- orthorhombic N2 V1 W1 (No. 44), +2.4% uniaxial strain along [001]: r²SCAN+rVV10 density of states within about 0.2 eV of the Fermi level 0.532 states/eV per atom, mean Fermi velocity 3.768 10⁵ m/s
- cubic CsSnCl3 (No. 221): PET-OMat-S (machine-learned potential) bulk modulus 22 GPa
- hexagonal Mo1 Re1 S4 (No. 187), at 2 GPa: rev-vdW-DF2 lattice constant a 3.140 Å, lattice constant c 11.92 Å, density 6.696 g/cm³, mean distance to the nearest neighbour 2.403 Å
- ScInN2 (P3m1): PET-OMat-S (machine-learned potential) shear modulus (Hill average) 102.7 GPa, Young's modulus (Hill average) 258.2 GPa, elastic constant C11 343.9 GPa, elastic constant C12 106.0 GPa, elastic constant C13 90.03 GPa, elastic constant C33 334.2 GPa
- hexagonal As2 Ba2 C1 Sc2 (No. 187): DFT-PBEsol (remark: doubtful) density of states within about 0.2 eV of the Fermi level 0.487 states/eV per atom
- orthorhombic Ge1 Pb3 Sn2 (No. 44), +4.5% biaxial strain in the (010) plane: DFT (r2SCAN) longest distance from Sn to its first shell of neighbours 2.994 Å, strain normal to the (010) plane -2.858 %
- TaW7 (C2/m), -2.25% biaxial strain in the (001) plane, other dimensions held: BLYP calculated band gap 0.00 eV
- orthorhombic Si8 Ti4 V1 Zr3 (No. 25): MACE-MPA-0 (machine-learned potential) volume 15.7 Å³/atom
- trigonal Cd1 Mg1 O6 Zn4 (No. 156): HSE06@PBE calculated band gap 1.89 eV
- tetragonal Al1 Cu1 Pt2 (No. 123): DFT-PBE lattice constant a 4.001 Å, lattice constant c 3.539 Å, density 14.09 g/cm³, mean distance to the nearest neighbour 2.671 Å
- rhombohedral Ge7 Si3 (No. 160), +1.6% biaxial strain in the (10-10) plane, other dimensions held: GFN1-xTB (tight binding) calculated smallest direct gap 0.510 eV
- GeSi2O6 (C2), -0.75% biaxial strain in the (100) plane: rigid-ion Morse (force field) energy relative to the unstrained cell 0.315 meV/atom, mean in-plane stress, positive in tension -0.490 GPa
- orthorhombic Co2 Cu1 Ni1 (No. 25): DFT-PBEsol density of states within about 0.2 eV of the Fermi level 1.056 states/eV per atom, mean Fermi velocity 2.571 10⁵ m/s, spin polarisation near the Fermi level -70.21 %, largest spin moment on one atom 1.627 μB
- hexagonal Mo1 S4 Ti1 (No. 187): GFN1-xTB (tight binding) (remark: doubtful: it relaxed to a cell whose proportions differ from the given one's by over 8%) volume 17.6 Å³/atom
- trigonal S4 Sn1 Ta1 (No. 156): DFT (r2SCAN) (remark: doubtful: it includes the strain energy of another functional's geometry) formation energy -0.80 eV/atom
- orthorhombic B1 Sb1 (No. 42): rev-vdW-DF2 density 4.741 g/cm³, mean distance to the nearest neighbour 2.150 Å, lattice constant a 3.746 Å, lattice constant c 6.447 Å, mean distance from the Sb site to its 3 nearest neighbours 2.156 Å
- RuCuHg2 (P4/mmm): DFT-PBE calculated band gap 0.00 eV
- PbSrHf2O6 (Pmm2): DFT-PBE (remark: doubtful) hole mass (harmonic mean over directions) 1.748 m_e
- Ge2SSe (Pmn21): DFT (LDA) formation energy -0.29 eV/atom
- trigonal Al1 Co4 Ta1 (No. 164), spins ferromagnetic: DFT (LDA) magnetic moment 0.26 μB/atom
- orthorhombic Ge1 O8 Si2 Sn1 (No. 35): RPBE volume 9.8 Å³/atom
- LaInSeTe (R3m): MACE-MPA-0 (machine-learned potential) shear modulus (Hill average) 18.29 GPa, Young's modulus (Hill average) 45.99 GPa, elastic constant C11 58.37 GPa, elastic constant C12 17.19 GPa, elastic constant C13 20.37 GPa, elastic constant C33 51.47 GPa
- rhombohedral Mn3 N1 Sn1 (No. 166), +0.8% biaxial strain in the (0001) plane: DFT-PBE strain normal to the (0001) plane -0.408 %
- hcp Mg, -2.4% biaxial strain in the (11-20) plane: vdW-DF-cx (remark: without LO-TO splitting) highest zone-center phonon 268 cm-1 [measured: unstrained Mg (hcp, P63/mmc): highest zone-centre phonon 7.23 THz (290 K, Γ3+ mode, from force-constant fit to measured phonon data)]
- layered perovskite Rb2MnF4: DFT (LDA) electron effective mass 0.46 m_e
- Pb1 S1 Se1 Sn1, isolated sheet, -0.75% biaxial strain in its plane: PW91 (remark: doubtful) ionization potential 4.55 eV
- trigonal Al1 N2 Nb1 (No. 156): PET-OMat-S (machine-learned potential) volume 12.0 Å³/atom
- monoclinic O2 Sn1 (No. 15): HSE06@PBE calculated band gap 2.47 eV [measured: O2 Sn1 (rutile, P42/mnm): band gap 3.62 eV (298 K)]
- ScAlN2 (R-3m): mBJ hole mass (harmonic mean over directions) 0.557 m_e
- monoclinic Hf1 N3 Ti1 V1 (No. 15): DFT-PBE volume 10.2 Å³/atom
- orthorhombic Au1 Pd1 Sb4 Sn4 (No. 21), +2.4% uniaxial strain along [010], other dimensions held: DFT-PBE uniaxial stress, positive in tension 1.897 GPa
- monoclinic Mg1 O8 Zn7 (No. 6), -0.8% biaxial strain in the (010) plane: rigid-ion Morse (force field) volume 11.6 Å³/atom